## strontium hydride fluoride (space group F$\bar{4}$3m, No. 216), -1.5% (001) biaxial strain
LAK results
elastic strain energy: 3.059 meV/atom
⟨σ$_∥$⟩ (tension positive): -1.751 GPa

## Ni$_6$BSi$_2$ (space group P$\bar{6}$2m, No. 189), -0.5% (0001) biaxial strain
SevenNet-0 (machine-learned potential) results
elastic strain energy: 0.197 meV/atom
⟨σ$_∥$⟩ (tension positive): -0.592 GPa

## 10H-ZnS (space group P63mc), +3% uniaxial strain along [0001]
DFT-LDA results
elastic strain energy: 6.544 meV/atom
σ (uniaxial, tension positive): 3.711 GPa

## molybdenum(IV) selenide, 2D sheet, uniaxial strain of +2% in the sheet plane, transverse to the shortest primitive vector
Stillinger-Weber (force field) results
elastic strain energy: 4.001 meV/atom
uniaxial stress (tension positive): 2.014 N/m

## 8H-carborundum, +2% (0001) biaxial strain
DFT (PBEsol) results
elastic strain energy: 14.60 meV/atom
⟨σ$_∥$⟩ (tension positive): 10.94 GPa

## Nb8C3N5 (space group Pmmm), +0.5% biaxial strain in the (001) plane
DFT (PBE) results
remark: doubtful
elastic strain energy: 0.600 meV/atom

## GeSn7 (space group P-43m), +0.8% uniaxial strain along [110]
GFN1-xTB (tight binding) results
elastic strain energy: 0.393 meV/atom
σ (uniaxial, tension positive): 0.441 GPa

## hafnium tantalum niobium carbide HfTa$_2$Nb$_2$C$_5$ (space group Cm, No. 8), +1.6% (001) biaxial strain
PET-OMAD-S (machine-learned potential) results
elastic strain energy: 9.302 meV/atom
⟨σ$_∥$⟩ (tension positive): 8.249 GPa

## Zn$_2$SSe (space group P$\bar{4}$m2, No. 115), -2.4% (001) biaxial strain
Stillinger-Weber (force field) results
elastic strain energy: 8.297 meV/atom
⟨σ$_∥$⟩ (tension positive): -2.703 GPa

## MgHgS2 (space group R3m), -1.6% uniaxial strain along [11-20]
PBE+D3 results
elastic strain energy: 0.808 meV/atom
σ (uniaxial, tension positive): -0.668 GPa

## Mo (space group Im-3m), +2.4% biaxial strain in the (001) plane
PET-OMAD-S (machine-learned potential) results
elastic strain energy: 24.24 meV/atom
⟨σ$_∥$⟩ (tension positive): 10.32 GPa

## Cd2Hg3Se2Te3 (space group Imm2), +3% biaxial strain in the (001) plane
PET-OMat-S (machine-learned potential) results
elastic strain energy: 6.429 meV/atom
⟨σ$_∥$⟩ (tension positive): 0.977 GPa

## tantalum niobium phosphide TaNb$_2$P$_3$ (space group Cm, No. 8), under +1.5% shear between [001] and [010]
DFT (PBEsol) results
elastic strain energy: 2.228 meV/atom
shear stress τ: 3.069 GPa

## BeZnSTe (space group Cm, No. 8), +1.6% (001) biaxial strain, out-of-plane dimension fixed
r2SCAN meta-GGA results
elastic strain energy: 4.800 meV/atom
⟨σ$_∥$⟩ (tension positive): 2.345 GPa

## yttrium gallium aluminum nitride YGa$_2$AlN$_4$ (space group Pm, No. 6), +0.8% [100] uniaxial strain
DFT (PBEsol) results
elastic strain energy: 0.423 meV/atom
σ (uniaxial, tension positive): 1.426 GPa

## L10 VIr (space group P4/mmm, No. 123), -0.75% (001) biaxial strain
PET-OMat-S (machine-learned potential) results
elastic strain energy: 1.645 meV/atom
⟨σ$_∥$⟩ (tension positive): -2.488 GPa

## alpha-PbF2 (space group Pnma), -1% biaxial strain in the (010) plane
SevenNet-0 (machine-learned potential) results
elastic strain energy: 0.690 meV/atom
⟨σ$_∥$⟩ (tension positive): -0.684 GPa

## GaAlSeS (space group P3m1), +2.4% biaxial strain in the (0001) plane, other dimensions held
MACE-MPA-0+D3(BJ) (machine-learned potential) results
elastic strain energy: 10.09 meV/atom
⟨σ$_∥$⟩ (tension positive): 2.644 GPa

## tetragonal monostrontium ruthenate (space group I4/mcm, No. 140), -1.6% (001) biaxial strain
MACE-MPA-0 (machine-learned potential) results
elastic strain energy: 3.561 meV/atom
⟨σ$_∥$⟩ (tension positive): -2.907 GPa

## Li2TaNbO6 (space group Amm2), +1.5% biaxial strain in the (100) plane, other dimensions held
PET-OMat-S (machine-learned potential) results
elastic strain energy: 2.642 meV/atom
⟨σ$_∥$⟩ (tension positive): 1.885 GPa

## SnGe4STe4 (space group R3m), +1.5% uniaxial strain along [11-20]
rev-vdW-DF2 results
elastic strain energy: 1.158 meV/atom
σ (uniaxial, tension positive): 0.945 GPa

## HfSiS (space group P4/nmm, No. 129), +2% (001) biaxial strain
AM05 results
elastic strain energy: 12.37 meV/atom
⟨σ$_∥$⟩ (tension positive): 6.053 GPa

## MgCd2CoO4 (space group Cm), -3% uniaxial strain along [001]
MACE-MPA-0 (machine-learned potential) results
elastic strain energy: 3.621 meV/atom
σ (uniaxial, tension positive): -2.439 GPa

## KInOSe (space group Pmm2, No. 25), +2.4% [100] uniaxial strain
MACE-MPA-0 (machine-learned potential) results
elastic strain energy: 2.758 meV/atom
σ (uniaxial, tension positive): 1.414 GPa